First-principles data

* HfP2O6Cl2 (P-3m1): r2SCAN+rVV10 electron effective mass 1.10 m_0
* Eu4Mg3H14 (P-62m): r2SCAN electron effective mass 1.10 m_0
* Cs₄MgCl₆ (R3̄c): r2SCAN+rVV10 electron effective mass 0.48 m_0
* Na₃Pr₂SmSe₆ (C2/m): r2SCAN+rVV10 electron effective mass 0.49 m_0
* BaPa₂O₆ (P3̄m1): r2SCAN electron effective mass 11.00 m_0
* C₁₃H₁₇BrN₂O (P2₁): r2SCAN+rVV10 electron effective mass 4.50 m_0
* Li₂ZnMnCl₆ (R3): r2SCAN+U electron effective mass 0.66 m_0
* MgZrNi₂Bi₂ (I4̄2d): r2SCAN electron effective mass 0.77 m_0
* Ba₄SbAsO (I4mm): r2SCAN+rVV10 electron effective mass 0.28 m_0
* K₃LiCr₂Cl₉ (P3̄m1): r2SCAN+U electron effective mass 1.00 m_0
* Gd₇LuO₁₂ (I2₁2₁2₁): r2SCAN electron effective mass 0.64 m_0
* ZnNiO₂ (R3̄m): r2SCAN+U electron effective mass 0.27 m_0
* Rb₂K₂OCl₂ (I4/mmm): r2SCAN+rVV10 electron effective mass 0.47 m_0
* Mo₂OCl₈ (C2/m): r2SCAN+U+rVV10 electron effective mass 3.50 m_0
* Tl₂(IO₃)₃ (P1̄): r2SCAN electron effective mass 1.60 m_0
* BaSrHfS₄ (I4mm): r2SCAN+rVV10 electron effective mass 0.28 m_0
* Ba₂OsN₄ (P2₁/m): r2SCAN electron effective mass 1.40 m_0
* C₁₁H₁₇N₃O₄S (P1̄): r2SCAN+rVV10 electron effective mass 4.70 m_0
* Rb2Pt(OH)6 (R-3): r2SCAN electron effective mass 1.20 m_0
* Rb₂Y₂TeSe₃ (P3m1): r2SCAN+rVV10 electron effective mass 0.56 m_0
* Na₂Sn₂Ge₂O₇ (P3̄): r2SCAN electron effective mass 0.53 m_0
* K₂NdTbSe₄ (P2/m): r2SCAN+rVV10 electron effective mass 0.56 m_0
* Li₃TcO₄ (Pmmn): r2SCAN electron effective mass 2.70 m_0
* RbGdBeS3 (Cmcm): r2SCAN+rVV10 electron effective mass 0.86 m_0
* strontium astatide (SrAt₂) (P3̄m1): r2SCAN+rVV10 electron effective mass 0.23 m_0
* KCdZn2(BO3)2F (P-31c): r2SCAN electron effective mass 0.47 m_0
* Tl₂HgPuS₄ (P2/m): r2SCAN+rVV10 electron effective mass 17.00 m_0
* C₅H₈N₄OS (P2₁/c): r2SCAN+rVV10 electron effective mass 6.40 m_0
* scandium(III) bromide (ScBr₃) (R3̄): r2SCAN+rVV10 electron effective mass 3.90 m_0
* AgTe₂F₁₁ (Ima2): r2SCAN electron effective mass 5.90 m_0
* spinel ZnFe2O4 (Fd-3m): r2SCAN+U electron effective mass 2.30 m_0
* Na₂CaNpCl₈ (P2/m): r2SCAN+rVV10 electron effective mass 15.00 m_0